First-principles data

Task: estimate the PBEsol at r2SCAN's lattice result for a Si atom occupying an In lattice site complexed with a vacancy on the Ga sublattice in CuAu-type As$_{2}$GaIn (In and Ga in alternate (001) planes (the real alloy is mostly random), charge -2, C1 symmetry, local vibrational mode: the 3rd highest of 3).
Answer: harmonic frequency calculated in the 64-atom host supercell with one k-point 332 1/cm

Q: What does r2SCAN+rVV10 give for a gain peak (mostly the rock of CH3 bonded to C) in the infrared difference spectrum (after less before, reacting groups only, field normal to the surface, 20 cm-1 line width) of the step O-H* + SiMe3(NEt2) → O-SiMe2(NEt2)* + CH4 on a-SiO$_{2}$ terminated by OH at an areal density of 4.1 nm⁻² (A$_{cell}$ = 1.5 nm²) (remark: such values missed their lab check in r2SCAN+rVV10; one small patch, and a learned potential made the glass; the product may have lower forms)?
A: The ω$_{harm}$ is 1108 1/cm.